DFT results

At the DD-RSH-CAM level, B_Al in sapphire (alumina) (remark: the carriers may be the host's own; a charge may not be stable; the host's gap may be too wide) shows a transition level (3+/4+) above E_v of 0.88 eV, a transition level (3+/4+) below E_c of 9.10 eV, a transition level (+/3+) above E_v of 1.56 eV and a transition level (+/3+) below E_c of 8.42 eV.